Simulation summary

Q: What does rev-vdW-DF2 give for the elementary step CH2NH* → CH2* + NH* on the Al-terminated D0₂₃-ZrAl3(110) slab (remark: this method missed its lab check)?
A: The activation energy from the adsorbed reactant is 1.00 eV and the E_a,app (from the gas-phase reactant) is -0.80 eV.

Q: What does G0W0@ωB97X-D3(BJ)//ωB97X-D3(BJ) give for gaseous pyridine?
A: The binding energy of occupied level 7, counted from the highest, with levels of like energy grouped is 15.0 eV, the binding energy of occupied level 8, counted from the highest, with levels of like energy grouped is 16.2 eV, the binding energy of occupied level 9, counted from the highest, with levels of like energy grouped is 16.3 eV and the binding energy of occupied level 10, counted from the highest, with levels of like energy grouped is 17.9 eV.